Hf2NiAl3 (R-3m), (10-11) surface / r2SCAN (remark: on the Hf side of (10−11), C next to Al and Hf, O to Hf, at a higher saddle than the lowest, with the bond at 1.98 Å) / transition-state energy for splitting CO in r2SCAN: -1.596 eV